Calculated properties

InGaZnO4 in the amorphous state, O atom (bonded to 1 In and 3 Zn; 2.65 Å from the defect) at interstitial H (charge -1; as a hydroxyl; nearest metals Zn at 2.4 Å, Ga at 2.4 Å, Zn at 2.5 Å, In at 2.7 Å and In at 2.8 Å) | LAK on r2SCAN geometries (remark: such values missed their lab check; a learned potential made the glass; metals trap two of the electrons, and in HSE06 such forms are almost never as stable as charge +1) | oxygen-17 quadrupolar coupling C_Q 1.91 MHz